DFT results

With DFT-r2SCAN, we obtain for hydrogen interstitial near the heterointerface of an amorphous Al$_{2}$O$_{3}$ film on amorphous SiO$_{2}$ (3.5 Å into the amorphous SiO2 from interface 2, bonded to 1 O at charge +1, bonded to 2 Al at charge -1) (remark: one site in one model; a metastable level in HSE06; its depth differs with its charge; the same calculation in HSE06 missed its lab check) a thermodynamic transition level ε(0/-1) relative to the valence band maximum of amorphous Al$_{2}$O$_{3}$ of 1.37 eV.